DFT results

| Crystal | System | Functional | Remark | Result |
|---|---|---|---|---|
| a-Si$_3$N$_4$ with 4.3 NH$_2$/nm² and 4.3 NH/nm² | inhibitor layer of 2,2,6,6-tetramethyl-3,5-heptanedione (enol) (bound by Hthd + NH2* → C11H19O2* + NH3), 1.16 nm² periodic slab, molecular surface concentration 0.9 nm⁻² | r2SCAN+rVV10 | one patch of a glass that a learned potential made; the slab has a lower form; this layer may not form | highest occupied level of the slab (relative to vacuum) -4.49 eV; lowest unoccupied level of the slab (relative to vacuum) -1.83 eV |
| single Mo adatom on Pb-substituted Ta(110) (Pb in 1/4 of the top layer) | - | r2SCAN+rVV10 | this method missed its lab check on metal adatoms; the adatom is metastable, as it's lower once it enters or rearranges the surface; the added element's arrangement is assumed | adsorption energy from the free atom (negative if bound) -3.922 eV |
| aqueous equilibrium [Fe(H2O)6]³⁺ + C6H5O7³⁻ ⇌ [Fe(C6H5O7)(H2O)3] + 3 H2O | ligand, in any protonation state: citrate | ωB97M-V/SMD//B3LYP-D4 with no outer waters | this method missed its lab check; the method's mean absolute error on like measurements is 8.1 log units | log10 of the binding constant at 25 °C 39.6; standard Gibbs energy of reaction at 25 °C -225.9 kJ/mol |
| TS(RhCl(CO)$_2$ + Si$_2$Cl$_6$ → Rh(SiCl$_3$)(CO)$_2$ + SiCl$_4$, gas-phase silylation) | singlet channel, step 2 out of 2 | ωB97X-D3(BJ) | - | Si-Cl distance (bond that the reaction forms) 2.13 Å; Si-Cl Mayer bond order (bond that the reaction forms) 0.91 |
| wet-etch step in which aqueous HF and H$_3$O⁺ together break the Si-O bond of SiH$_2$(OH)-OSiH$_3$ (a cluster representing HSQ) | 3 additional explicit water molecules, 1 M preassociated etchant, associative pathway | ωB97M-V/SMD//B3LYP-D4 | this method missed its lab check | Gibbs energy barrier at 25 °C (largest rise from the reactants or any minimum reached first) 58.4 kJ/mol; log10 of the Eyring rate per bond in s⁻¹ (25 °C, 1 mol/L of preassociated etchant) 2.6 |
| gas-phase adduct of InF$_3$ with HI preceding protonolysis to InF$_2$I and HF | multiplicity: singlet | PW6B95-D3(BJ)//ωB97X-D3(BJ) | not checked against measurements | enthalpy at 298 K relative to the separated reactants -48.2 kJ/mol |
| c-[CCCHCHCHCH]* + O* → c-[CCCCHCHCH]* + OH* on Mo(321) | - | optB88-vdW//rev-vdW-DF2 | the same calculation in rev-vdW-DF2 missed its lab check; the barrier may be too low, as DFT didn't follow the whole path | activation barrier from the separately adsorbed reactants 1.72 eV |
| bare bixbyite Y2O3(111) | Mo atom (in ClMoO2; bonded to 2 O and Cl, and to 2 O of the surface) of reacted MoO2Cl2 (split into ClMoO2 (on O and Y) and Cl (on Y)), coverage 0.52 per nm² | r2SCAN ΔSCF on r2SCAN+rVV10 geometries | its lab check passed, but had no case like this; its calibration, in a metal, may not carry over; other products may be lower; less sure, as electrons probably drifted into a level that the hole pulls down; functionals disagree widely; less sure for a transition metal in a compound | core-level Mo 3d5/2 binding energy (from the vacuum level of the adsorbate-free surface, calibrated to one measured line) 236.73 eV |
| gas-phase dissociation PtMe → Pt + CH3 | - | PBE0-D3(BJ)//ωB97X-D3(BJ) | not checked against measurements; a ground state's spin is unsure | bond dissociation energy at 0 K 2.97 eV |
| amorphous organosilicate dielectric (SiCOH) averaging 0.67 methyl groups per silicon atom (simulated as Si$_{27}$C$_{18}$O$_{45}$H$_{54}$) | one Kr atom, single-cell bottleneck, center-to-nearest-atom distance 1.54 Å in the pristine glass, closest approach 2.74 Å between Kr and H | PBE0-D3(BJ) on r2SCAN+rVV10 geometries | not checked against measurements; the glass is a bond-switching model | barrier to permeation (highest point of the easiest path through the glass, relative to the free gas) 0.71 eV; barrier to diffusion (highest point of the easiest path through the glass, relative to the lowest site) 0.84 eV |
| ZnO (zinc(II) oxide) | oxygen vacancy defect, charge +1, spin 1/2, about C3v symmetry, nucleus: Zn with 3 O at 1.93 to 1.94 Å, with the most spin, mean of 3 alike | HSE | this charge is never the stable one; the isotropic part lacks core polarization | principal ⁶⁷Zn hyperfine value (smallest in size) 63.0 MHz; principal ⁶⁷Zn hyperfine value (middle in size) 63.1 MHz; principal ⁶⁷Zn hyperfine value (largest in size) 79.9 MHz |
| a-Ta$_2$O$_5$ with a surface OH coverage of 4.7 per nm² | reaction O-H* + MoO2Cl2 → O-MoO2Cl* + HCl at a full inhibitor layer of aniline (bound by aniline + OH* → C6H6N* + H2O; 3.9 per nm²), less one molecule per cell,, lateral cell area: 1.27 nm² | HSE06-D3(BJ)//r2SCAN+rVV10 | not checked against measurements; one patch of a glass that a learned potential made; the slab has a lower form | transition-state energy (relative to the separated reactants) -0.07 eV; activation barrier (from the adsorbed state) 0.69 eV; shift of the transition-state energy by the inhibitor (inhibited less uninhibited surface, each at its best site) 1.31 eV; reaction energy (from the separated reactants to the adsorbed products) -0.70 eV; reaction energy (from the separated reactants to the separated products) -0.40 eV |
| gas-phase reaction In(OtBu) → In + OtBu | - | a collision-limit estimate on r2SCAN-D4//PBE0-D3(BJ) | not checked against measurements; spin-orbit coupling is treated only roughly | log10 of an upper bound on the high-pressure rate constant in s⁻¹ (200 °C) -20.4; log10 of an upper bound on the high-pressure rate constant in s⁻¹ (300 °C) -14.0; log10 of an upper bound on the high-pressure rate constant in s⁻¹ (400 °C) -9.5 |
| interfacial Pd in the Cu(111)/Ti-TiN(111) coincidence interface (Ti-terminated TiN) | A = 0.66 nm² per solute, coincidence lattice of 4:3 surface meshes, azimuthal rotation 30°, TiN strained by -2.4% and -2.4% | RPBE | not checked against measurements; an idealized interface, with no sites tried inside the TiN | segregation energy from a substitutional site in bulk Cu (negative if bound) (most stable site) -0.27 eV |
| a-SiO$_2$ with a surface OH coverage of 4.1 per nm² | Ge2H6 adsorbed, lateral cell area: 1.45 nm² | r2SCAN+rVV10 | not checked against measurements; one patch of a glass that a learned potential made; the slab has a lower form | molecular adsorption energy (negative if bound) -0.53 eV |
| [Fe(C$_5$H$_9$NO$_2$)(OH)(H$_2$O)$_4$]2+ cation in aqueous media | octahedral, sextet, ligand bound by 1 carboxyl O, protonated at amine N; ligand, in any protonation state: L-prolinate | B3LYP-D4/C-PCM with no outer waters | - | O-H bond length of the most positive H 0.972 Å; zero-point energy 681.2 kJ/mol; coordination number of Fe 6 |